At the ωB97M-V//ωB97X-D3(BJ) level, the vapor-phase conversion of PtF₆ and AlH(CH₃)₂ into PtHF₅ and Al(CH₃)₂F by exchange of ligands (remark: not checked against measurements; a species has a lower, rearranged form; strong spin-orbit coupling is left out) shows an enthalpy of reaction at 298 K of -306.3 kJ/mol, a reaction Gibbs free energy (T = 100 °C, p = 1 bar) of -322.4 kJ/mol, a reaction Gibbs free energy (T = 200 °C, p = 1 bar) of -326.5 kJ/mol, a reaction Gibbs free energy (T = 300 °C, p = 1 bar) of -330.6 kJ/mol and a reaction Gibbs free energy (T = 400 °C, p = 1 bar) of -334.6 kJ/mol.